According to r²SCAN+rVV10//rev-vdW-DF2, the reaction MoO(CH3)Cl* → MoO(CH3)* + Cl* on Mo(110) (remark: this method puts whole depositions too far uphill) has an energy of reaction with all species adsorbed separately of -0.56 eV.
According to r²SCAN-D4//ωB97X-D3(BJ), gaseous InClI2 (name: chlorodiiodoindium) (remark: not checked against measurements) has a vertical ionization energy of 9.41 eV, an adiabatic ionization energy of 9.37 eV and an adiabatic electron affinity E_ea of 2.53 eV.
According to RPBE//rev-vdW-DF2, the dissociation of adsorbed Mo(NH)(OH) into adsorbed Mo(OH)N and H on Mo/N-terminated β-Mo2N(001) (remark: this method puts whole depositions too far uphill) has an energy of reaction with all species adsorbed separately of 0.21 eV.
At the ωB97X-D3(BJ) level, the gas-phase MoOF4·Si(NH2)(OSiH3)3 reactant adduct prior to conversion into Mo(OSi(OSiH3)3)(NH2)F4 (singlet; second reactant: a molecular model of an amino group on oxide; surface modeled: silicon oxynitride) shows a S − S(separated reactants) at 298 K and 1 bar of -196.3 J/(mol K) and a total Hirshfeld charge of the reactant 1 fragment of -0.15 e.
At the HSE06 on r²SCAN geometries level, SiGe (F-43m) with 6.25% of the Ge atoms replaced by N (1.5×10²¹ cm⁻³) (non-SOC calculation, atomically ordered alloy, regular array of charge-neutral dopants, local symmetry 3m, undoped lattice constants from r2SCAN) (remark: not checked against measurements; another form is close in energy, and other methods may prefer it; other states lie between the host-like edges) shows a calculated shift in bandgap energy from the undoped to the doped crystal (host-like band edges) of 0.020 eV and a calculated energy gap between the highest occupied and lowest unoccupied bands of the doped cell on the k-point mesh of 0.412 eV.
According to r²SCAN-D4//ωB97X-D3(BJ), the gas-phase dissociative electron attachment e⁻ + SiMe2(NH2) → SiMe2⁻ + NH2 (remark: not checked against measurements) has a thermochemical threshold at 0 K of 2.93 eV.
At the r²SCAN level, As_Hf in monoclinic HfO2 (total spin moment of 1 μB in the -2 charge state and 0 μB in the -3 charge state) (remark: one charge is never the lowest (negative U); the same atoms are lower as another defect; the host also self-traps holes; such barriers missed their lab check, and real ones can be far lower) shows a Marcus hole-capture barrier, q = -3 of 2.29 eV.
According to HSE06+D3(BJ), an S vacancy near the interface of amorphous HfO2 on one-layer MoS2 (1.5 Å into monolayer MoS2 from interface 2, site bonded to 3 Mo) (remark: one site in one model; a broken-symmetry spin state; this method missed its lab check) has a 95Mo isotropic hyperfine interaction at the main spin-bearing atom, charge state -1 of 40.3 MHz.
According to r²SCAN+rVV10, NH adsorbed on amorphous SiO2 with 4.1 OH per nm² (coverage 0.69 per nm², intact) (remark: one small patch, and a learned potential made the glass; the surface is metastable, as it has a lower form; at best metastable, as a reacted form is lower in r2SCAN+rVV10) has a smallest H-acceptor separation among surface-donated O-H···N hydrogen bonds of 1.95 Å and a maximum change in N–H bond length upon adsorption of -0.006 Å.
According to r²SCAN, an O atom (neighbours Zn at 1.93 Å (which has 4 O), Zn at 1.96 Å (4 O), In at 2.05 Å (6 O); 2.9 Å from the defect) at interstitial H (charge -1; as H on metal; nearest metals In at 1.8 Å, Ga at 2.7 Å, In at 2.9 Å, Ga at 3.3 Å and Ga at 3.7 Å) in In-Ga-Zn oxide (amorphous, 2:2:1 metal atomic ratio) (remark: not checked against measurements; a learned potential made the glass; usually not the lowest form at this charge; includes a lasting rearrangement of the glass; without the cell's charged background, about 0.2 eV higher per unit of positive charge; with the core hole its sign may differ) has an initial-state chemical shift of the O 1s binding energy from its mean in the defect-free film of -0.53 eV and an O 1s binding energy shift in the initial-state approximation, relative to the same atom without the defect of 0.19 eV.
At the r²SCAN level, Al_Zr in zircon-type ZrSiO4 shows a QTAIM charge of the Al atom with the defect in the +1 charge state of 2.62 e and a QTAIM charge of the Al atom with the defect in the -1 charge state of 2.62 e.
At the GGA-PBEsol level, polar orthorhombic (Pca21) ZrO2 with uncompensated vacancies on 3.12% of the O sites ((111) film at 0% biaxial strain, Zr32O62 cell, single domain, axis 1 the long one and 3 along the polarization as counted from fluorite) (remark: not checked against measurements) shows an elastic tensor component C44 of 81 GPa, an elastic tensor component C55 of 86 GPa and an elastic tensor component C66 of 122 GPa.